First-principles data

crystal  case  functional  remark  result
pristine Rh(111)  C atom (in C4CrO4; bonded to O and Cr, and to 2 Rh of the surface) of reacted Cr(CO)6 (split into C4CrO4 (on Rh) and 2 × CO (on Rh)), coverage 1.01 × 10¹⁴ cm⁻²  r²SCAN ΔSCF on r²SCAN+rVV10 geometries  not checked against measurements; other products may be lower  C 1s CLS with the bare substrate's work function added, vs. gaseous Cr(CO)6 (C site bonded to O and Cr) -3.28 eV; initial-state part of the C 1s shift (relative to C bonded to O and Cr in gaseous Cr(CO)6, after adding the adsorbate-free surface's work function) -0.07 eV; final-state (screening) part of the C 1s shift (relative to C bonded to O and Cr in gaseous Cr(CO)6, after adding the adsorbate-free surface's work function) -3.21 eV
antiferrodistortive SrTiO3  Cu(Ti) center, M_tot = 2 μ_B at q = -1, M_tot = 1 μ_B at q = -2  DD-r²SCAN  depends on the cell's size; may include a distortion of the host itself  (−1/−2) level relative to the valence band maximum 1.62 eV; (−1/−2) level's depth below the conduction band minimum 2.13 eV
niobium interstitial in amorphous Ti35Al15N50  seeded in the largest open-volume sites and relaxed, site-averaged  RPBE on r²SCAN geometries  the same calculation in r2SCAN missed its lab check; a learned potential made the glass; single hops understate the barrier to diffusion  lowest single-hop migration barrier 2.07 eV; E_sol at the saddle point of the easiest hop, referenced to bulk Nb 2.61 eV
perfect crystal of hcp Ru  mode I loading normal to (30-31) at 0 K, fixed cross-section, no shear, slip suppressed by the minimum cell size, tension positive  DFT (PBEsol)  -  σnn(ε = 0%) 0.1 GPa; σnn(ε = 3%) 16.9 GPa; σnn(ε = 6%) 29.6 GPa; σnn(ε = 9%) 38.8 GPa; σnn(ε = 12%) 45.3 GPa; σnn(ε = 15%) 49.5 GPa